{"compound": "famatinite (Cu3S4Sb)", "system": "under uniaxial strain of +1% in the [001] direction", "method": "DFT (PBEsol)", "density of states within about 0.2 eV of the Fermi level [states/eV per atom]": 0.253, "energy relative to the unstrained cell [meV/atom]": 0.258, "uniaxial stress, positive in tension [GPa]": 0.477}
{"compound": "ZrTa2Se4Te2", "space_group": "P3m1", "system": "on the lattice of ZrPt2Se4Te2", "method": "rev-vdW-DF2", "density of states within about 0.2 eV of the Fermi level [states/eV per atom]": 0.688}
{"compound": "AuGa4Sb", "space_group": "R-3m", "system": "using the AuSn4Sb cell parameters", "method": "DFT (PBEsol)", "density of states within about 0.2 eV of the Fermi level [states/eV per atom]": 0.519}
{"compound": "CHfMoN", "space_group": "P3m1", "method": "HSE06 hybrid DFT", "density of states within about 0.2 eV of the Fermi level [states/eV per atom]": 0.225}
{"compound": "HfFe5", "space_group": "F-43m", "system": "+2% biaxial strain in the (001) plane", "method": "DFT-LDA", "density of states within about 0.2 eV of the Fermi level [states/eV per atom]": 1.139, "spin polarisation near the Fermi level [%]": -26.89, "largest spin moment on one atom [μB]": 2.717, "magnetocrystalline anisotropy (positive for an easy axis) [meV/atom]": -0.028, "magnetocrystalline anisotropy per volume (positive for an easy axis) [MJ/m³]": -0.363, "orbital moment of the most magnetic element [μB]": 0.067}
{"compound": "Ag2Mg3SnZr2", "space_group": "Fmmm", "method": "DFT (PBEsol)", "density of states within about 0.2 eV of the Fermi level [states/eV per atom]": 0.614, "shear modulus (Hill average) [GPa]": 35.99, "Young's modulus (Hill average) [GPa]": 94.26, "Poisson's ratio (Hill average)": 0.309, "longitudinal speed of sound in a polycrystal [km/s]": 4.602, "transverse speed of sound in a polycrystal [km/s]": 2.417}
{"compound": "CdCu7", "space_group": "Fm-3m", "method": "vdW-DF-cx", "density of states within about 0.2 eV of the Fermi level [states/eV per atom]": 0.313}
{"compound": "YPdP", "space_group": "P-6m2", "method": "DFT (PBEsol)", "density of states within about 0.2 eV of the Fermi level [states/eV per atom]": 0.398, "mean Fermi velocity [10⁵ m/s]": 4.751, "shear modulus (Hill average) [GPa]": 51.33, "Young's modulus (Hill average) [GPa]": 135.6, "elastic constant C11 [GPa]": 233.2, "elastic constant C12 [GPa]": 143.9}
{"compound": "SiTa2", "space_group": "I4/mcm", "method": "DFT (PBEsol)", "density of states within about 0.2 eV of the Fermi level [states/eV per atom]": 0.558}
{"compound": "InSbSe4", "space_group": "C2/m", "method": "HSE06 hybrid DFT", "density of states within about 0.2 eV of the Fermi level [states/eV per atom]": 0.377}
{"compound": "Au2Lu", "space_group": "P6/mmm", "system": "under uniaxial strain of +3.6% in the [0001] direction, other dimensions fixed", "method": "DFT (PBEsol)", "density of states within about 0.2 eV of the Fermi level [states/eV per atom]": 0.596, "mean Fermi velocity [10⁵ m/s]": 5.986, "uniaxial stress, positive in tension [GPa]": 4.199}
{"compound": "InLa5Se4", "space_group": "I4/m", "system": "under uniaxial strain of +1% in the [110] direction", "method": "r2SCAN meta-GGA", "density of states within about 0.2 eV of the Fermi level [states/eV per atom]": 0.448, "energy relative to the unstrained cell [meV/atom]": 0.740, "uniaxial stress, positive in tension [GPa]": 0.812}
{"compound": "N3NbTi2", "space_group": "Immm", "system": "-3% (010) biaxial strain, out-of-plane dimension fixed", "method": "LAK", "density of states within about 0.2 eV of the Fermi level [states/eV per atom]": 0.391}
{"compound": "CSi7", "space_group": "P-4m2", "system": "under uniaxial strain of +3% in the [110] direction", "method": "DFT-LDA", "density of states within about 0.2 eV of the Fermi level [states/eV per atom]": 0.046}
{"compound": "alpha-Ti", "space_group": "P63/mmc", "method": "HSE06 hybrid DFT", "density of states within about 0.2 eV of the Fermi level [states/eV per atom]": 0.512, "mean Fermi velocity [10⁵ m/s]": 4.843}
{"compound": "AgPd", "space_group": "P21/m", "system": "using the AuAg cell parameters", "method": "r2SCAN meta-GGA", "density of states within about 0.2 eV of the Fermi level [states/eV per atom]": 0.450, "mean Fermi velocity [10⁵ m/s]": 5.779, "shear modulus (Hill average) [GPa]": 27.42, "Young's modulus (Hill average) [GPa]": 74.21, "Poisson's ratio (Hill average)": 0.353, "longitudinal speed of sound in a polycrystal [km/s]": 3.438}
{"compound": "purple plague (Al2Au)", "space_group": "Fm-3m", "method": "HSE06 hybrid DFT", "density of states within about 0.2 eV of the Fermi level [states/eV per atom]": 0.258, "mean Fermi velocity [10⁵ m/s]": 12.89}
{"compound": "PdAg2Se", "space_group": "Cmcm", "method": "r2SCAN meta-GGA", "density of states within about 0.2 eV of the Fermi level [states/eV per atom]": 0.122}
{"compound": "CuZn7", "space_group": "Fmmm", "method": "DFT (PBEsol)", "remark": "doubtful: the k-mesh, or the interpolation on it, may be too coarse", "density of states within about 0.2 eV of the Fermi level [states/eV per atom]": 0.303}
{"compound": "A15 Nb3Sn", "system": "under biaxial strain of -1% in the (110) plane", "method": "r2SCAN meta-GGA", "remark": "doubtful: the cells may differ in a second way, such as a distortion that only some of them made, so their differences needn't come from the stated change", "density of states within about 0.2 eV of the Fermi level [states/eV per atom]": 1.253}
{"compound": "Al2CuPtTi2", "space_group": "P-6m2", "system": "under uniaxial strain of -1.6% in the [1-100] direction", "method": "optB86b-vdW", "density of states within about 0.2 eV of the Fermi level [states/eV per atom]": 0.904}
{"compound": "CoPtNi2Ge2", "space_group": "P4mm", "method": "vdW-DF2", "density of states within about 0.2 eV of the Fermi level [states/eV per atom]": 0.712}
{"compound": "HgPt2Sc", "space_group": "P4/mmm", "method": "HSE12s", "density of states within about 0.2 eV of the Fermi level [states/eV per atom]": 0.324, "mean Fermi velocity [10⁵ m/s]": 7.496}
{"compound": "GeNiSiZr2", "space_group": "C2/m", "system": "under biaxial strain of +2.4% in the (001) plane", "method": "DFT-LDA", "density of states within about 0.2 eV of the Fermi level [states/eV per atom]": 0.529}
{"compound": "MoN2Ta3", "space_group": "P3m1", "system": "under biaxial strain of -1.5% in the (0001) plane", "method": "optB88-vdW", "density of states within about 0.2 eV of the Fermi level [states/eV per atom]": 0.502}
{"compound": "C3Hf2OTi2", "space_group": "R-3m", "system": "under an applied pressure of 15 GPa", "method": "rev-vdW-DF2", "density of states within about 0.2 eV of the Fermi level [states/eV per atom]": 0.378}
{"compound": "Pt3SSe2Te3", "space_group": "P3m1", "method": "DFT-LDA", "density of states within about 0.2 eV of the Fermi level [states/eV per atom]": 0.337}
{"compound": "W4Ir3RhCo2", "space_group": "C2", "system": "on the lattice of Ru4Ir3RhCo2", "method": "optB88-vdW+SOC", "density of states within about 0.2 eV of the Fermi level [states/eV per atom]": 0.818}
{"compound": "Co2Fe5Ni", "space_group": "Cmm2", "method": "SOGGA", "density of states within about 0.2 eV of the Fermi level [states/eV per atom]": 1.135, "spin polarisation near the Fermi level [%]": -34.44, "largest spin moment on one atom [μB]": 2.411}
{"compound": "Co2Fe5Pt", "space_group": "F222", "system": "using the Fe5Co2Ni cell parameters", "method": "r2SCAN meta-GGA", "density of states within about 0.2 eV of the Fermi level [states/eV per atom]": 0.709, "spin polarisation near the Fermi level [%]": -66.28, "largest spin moment on one atom [μB]": 2.831}
{"compound": "Ge3TaTiV", "space_group": "Imm2", "system": "under an applied pressure of 10 GPa", "method": "DFT (PBEsol)", "density of states within about 0.2 eV of the Fermi level [states/eV per atom]": 0.737}
{"compound": "Ag3Al2La", "space_group": "P6/mmm", "method": "HSE06 hybrid DFT", "density of states within about 0.2 eV of the Fermi level [states/eV per atom]": 0.473}